First-principles data

r²SCAN on r²SCAN+rVV10 geometries gives a surface O atom (bonded to H, and to Si of the adsorbate; 2.0 Å above the adsorbate-free surface's top heavy atom) beside reacted SiH3(NEt2) (split into C4H11NSi (on Ir and O), OH (with O from the slab, with no bond to the surface) and H (on Ir)) on p(2×2)-O/Ir(111) (0.25 ML, fcc hollow) (adsorbate coverage of 0.98 per nm²) (remark: other products may be lower) an initial-state Bader charge of O (no core hole) of -1.47 e and an O Bader charge (core-hole state, incl. hole charge) of -0.91 e.